Computed values

Q: What does r²SCAN molecular dynamics give for the recoil ejection of Hf from the surface of hydroxylated monoclinic HfO2(-111), with 2.3 terminal OH, 2.3 bridging OH and 2.3 H2O per nm² (kick along the outward normal to the Hf atom, which has 6 Hf-O bonds to the surface and lies 2.31 Å below the highest atom, 1.31 nm² cell at 0 K, one trajectory after a recoil of 20.85 eV) (remark: may be off, as the trajectory didn't conserve energy well)?
A: The rise in potential energy 11.8 fs into the simulation is 2.10 eV, the rise in potential energy 23.8 fs into the simulation is 5.05 eV, the rise in potential energy 35.8 fs into the simulation is 7.38 eV, the rise in potential energy 52.3 fs into the simulation is 9.51 eV, the rise in potential energy 70.3 fs into the simulation is 11.53 eV and the rise in potential energy 94.3 fs into the simulation is 12.48 eV.

Q: What does LAK on r²SCAN geometries give for a Zn atom (neighbours O at 1.93, 1.97 and 2.06 Å; H at 1.70 Å; nearest metal Zn at 2.79 Å; 1.7 Å from the defect) at an O vacancy holding two H (charge +2; as one H on metal and a hydroxyl; the missing O was bonded to 2 In and 2 Zn; nearest metals Zn at 1.9 Å, In at 2.1 Å, Zn at 2.6 Å, In at 3.0 Å and In at 3.6 Å) in amorphous oxide of In and Zn in the atomic ratio 1:1 (remark: such values missed their lab check; a learned potential made the glass; the sign means little, as η is near 1)?
A: The ⁶⁷Zn C_Q is 13.3 MHz and the asymmetry ηQ of the quadrupole coupling tensor is 0.93.

Q: What does optB88-vdW//rev-vdW-DF2 give for the H-transfer step AlH₃(N(CH₃)₃)* → AlH₂(N(CH₃)₃)* + H* on Ru(0001) carrying 9.8 preadsorbed O per nm² (1.02 nm² cell) (remark: the same calculation in rev-vdW-DF2 missed its lab check on clean surfaces' barriers; it may split as it lands; the layer rearranges into a higher form than its reference, and a lower one may exist)?
A: The ETS − EIS, with the adsorbed reactant as initial state is 0.52 eV.

Q: What does BEEF-vdW on rev-vdW-DF2 geometries give for an ordered monolayer of the carboxylic acid C5H10O2 (R-COOH → RCOO* + ½ H2, R = butyl) on clean Cu(110) (5.58 molecules per nm², 1 per cell) (remark: this kind of calculation missed its lab check; such changes were mostly too negative; a thicker slab binds a little more weakly)?
A: The work-function modification Δϕ due to the coating is 0.03 eV.